DFT results

compound; system; method; remark; initial-state O 1s binding-energy shift (relative to its element's mean in the defect-free film) [eV]; initial-state O 1s binding-energy shift (relative to the same atom without the defect) [eV]
low-density a-InGaZnO4 model with ρ = 5.53 g·cm⁻³; "O atom (bonded to 2 In and 1 Zn; 3.54 Å from the defect) at interstitial H (charge +1; as a hydroxyl; nearest metals In at 2.6 Å, In at 2.6 Å, Ga at 2.8 Å, Zn at 3.1 Å and In at 3.1 Å)"; r²SCAN; "not checked against measurements; a learned potential made the glass; includes a lasting rearrangement of the glass; without the cell's charged background, about 0.2 eV higher per unit of positive charge; with the core hole its sign may differ"; -0.18; -0.01